{"formula": "zirconium titanium molybdenum nitride Zr2TiMo3N6", "sg": "P312, trigonal", "xc": "DFT (r2SCAN)", "lattice parameter a [angstrom]": 5.079, "c [angstrom]": 5.727}
{"formula": "ZrAgSn2 intermetallic", "sg": "P4/mmm, tetragonal", "xc": "MS-PBEl", "electronic density of states near the Fermi level (within about 0.4 eV) [states/eV per atom]": 0.489}
{"formula": "Ni3Sn2Sb", "sg": "Cmcm", "case": "(110) surface, 5.9 Å film", "xc": "DFT (LDA)", "electronic density of states near the Fermi level (within about 0.2 eV) [states/eV per atom]": 0.620}
{"formula": "scandium niobium oxide ScNbO4", "sg": "C2/m, monoclinic", "case": "(110) facet, 11.1 Å slab", "xc": "DFT (r2SCAN)", "EA [eV]": 3.38}
{"formula": "nickel boride NiB", "sg": "Cmcm, orthorhombic", "xc": "DFT (LDA)", "electronic density of states near the Fermi level (within about 0.4 eV) [states/eV per atom]": 0.303}
{"formula": "magnesium silver chloride MgAgCl3", "sg": "P21/m, monoclinic", "case": "(110) facet, 13.1 Å slab", "xc": "DFT (LDA)", "EA [eV]": 4.43}
{"formula": "HgCd4S4Te(100)", "sg": "Imm2, orthorhombic", "case": "4.2 Å slab", "xc": "DFT-PBEsol", "valence band maximum below the vacuum level [eV]": 5.32}
{"formula": "CdSe", "sg": "Fm-3m", "case": "Sn substituting for Se, 1 in 16", "xc": "DFT (r2SCAN)", "remark": "doubtful: it includes the strain energy of another functional's geometry", "ΔE_sub [eV]": 3.26}
{"formula": "PtPd6Au2 intermetallic", "sg": "C2/m, monoclinic", "xc": "r²SCAN+SOC", "electronic density of states near the Fermi level (within about 0.2 eV) [states/eV per atom]": 1.353}
{"formula": "Hf2VSe2S4", "sg": "C2/m, monoclinic", "xc": "r²SCAN+rVV10", "crystal density [g/cc]": 5.851, "average nearest-neighbor distance ⟨dNN⟩ [angstrom]": 2.471, "lattice parameter a [angstrom]": 6.214, "unit-cell edge length b [angstrom]": 10.68, "c [angstrom]": 5.937, "lattice angle β of the conventional cell [°]": 90.12}
{"formula": "TiSi2-type TiGe2(001)", "case": "10.9 Å slab", "xc": "optB88-vdW", "surface formation energy [J m-2]": 1.58}
{"formula": "scandium gallium nitride Sc6Ga2N", "sg": "Fm-3m, cubic", "case": "(111) facet, 20.1 Å slab", "xc": "PET-MAD-S 1.6 (machine-learned potential)", "surface formation energy [J m-2]": 1.38}